First-principles data

Task: estimate the GGA-PBE result for the (001) face of Co4Ir (space group C2/m) (16.1 Å film).
Answer: E_surf 2.6 J/m^2